We ran B2GP-PLYP-D3(BJ)//ωB97X-D3(BJ) on the gas-phase dissociative ionization e⁻ + BCl3(thf) → BCl3 + THF⁺ + 2 e⁻ (thf: tetrahydrofuran) (remark: not checked against measurements) and found that its thermodynamic energy threshold E_thr at 0 K is 10.09 eV.